Simulation summary

According to r2SCAN meta-GGA, HfZnGa5 (P4/mmm) has a theoretical density of 8.07 g/cm³, an energy above the lowest-energy combination of other phases of 145 meV per atom, a cohesive energy E$_c$ of 3.24 eV atom⁻¹ and a DOS(E$_F$) of 0.31 per eV per atom.
According to r²SCAN+rVV10, Be$_3$CdHg$_2$Te$_6$ (Fdd2, orthorhombic) has an E$_f$ of -0.36 eV atom⁻¹.